Computed values

* S1 Sn1 (space group Imm2, orthorhombic), +2.4% biaxial strain in the (010) plane, other dimensions held: rev-vdW-DF2 average distance from each atom to its closest neighbor 2.758 Å, shortest S nearest-neighbour distance 2.758 Å, longest S bond length in the first coordination shell 3.152 Å
* Ga3B2N5 (space group I-4m2), +1.5% shear strain between [001] and [110]: DFT (r2SCAN) average distance from each atom to its closest neighbor 1.752 Å, shortest N nearest-neighbour distance 1.656 Å, longest N bond length in the first coordination shell 1.898 Å
* ordered Cd0.25Zn0.75S (space group P3m1, trigonal), +2.4% uniaxial strain along [1-100], other dimensions held: DFT (PBEsol) average distance from each atom to its closest neighbor 2.352 Å, shortest S nearest-neighbour distance 2.321 Å, longest S bond length in the first coordination shell 2.521 Å
* ordered Si0.5Ge0.125Sn0.375 (space group Cm, monoclinic), +2.4% biaxial strain in the (001) plane, other dimensions held: DFT (PBE) average distance from each atom to its closest neighbor 2.547 Å, shortest Ge nearest-neighbour distance 2.528 Å, longest Ge bond length in the first coordination shell 2.685 Å
* Ge1 Si3 Sn3 (space group Cm, monoclinic), +0.75% shear strain between [001] and [010]: DFT (r2SCAN) average distance from each atom to its closest neighbor 2.478 Å, shortest Sn nearest-neighbour distance 2.576 Å, longest Sn bond length in the first coordination shell 2.828 Å
* Hf1 O8 Ti1 Zr2 (space group Cmm2, orthorhombic), -4.5% biaxial strain in the (001) plane, other dimensions held: DFT (r2SCAN) average distance from each atom to its closest neighbor 1.955 Å, shortest O nearest-neighbour distance 1.902 Å, longest O bond length in the first coordination shell 2.080 Å
* half-Heusler NbFeSb, +4.5% uniaxial strain along [001], other dimensions held: DFT (PBEsol) average distance from each atom to its closest neighbor 2.590 Å, shortest Sb nearest-neighbour distance 2.590 Å, longest Sb bond length in the first coordination shell 2.590 Å
* O1 Zr3 (space group R32, rhombohedral), +1.5% shear strain between [0001] and [1-100]: DFT (PBE) average distance from each atom to its closest neighbor 2.270 Å, shortest O nearest-neighbour distance 2.262 Å, longest O bond length in the first coordination shell 2.293 Å
* B1 Bi1 In1 Pd6 (space group P-6, hexagonal), on the lattice of Pd6AlBBi: DFT (r2SCAN) average distance from each atom to its closest neighbor 2.486 Å, avg. NN distance at the In site (11 neighbors) 2.792 Å
* O4 Si1 Zr1 (space group F-43m, cubic), on the lattice of TiSiO4: DFT (PBEsol) average distance from each atom to its closest neighbor 1.624 Å, avg. NN distance at the Zr site (4 neighbors) 1.855 Å
* C3 N5 Nb8 (space group Pmmm, orthorhombic), +1.5% biaxial strain in the (001) plane, other dimensions held: DFT (PBE) average distance from each atom to its closest neighbor 2.217 Å, shortest Nb nearest-neighbour distance 2.167 Å, longest Nb bond length in the first coordination shell 2.303 Å
* CsW2O6 (space group Fd-3m), +2% biaxial strain in the (001) plane, other dimensions held: DFT (PBEsol) average distance from each atom to its closest neighbor 2.091 Å, shortest O nearest-neighbour distance 1.939 Å, longest O bond length in the first coordination shell 1.955 Å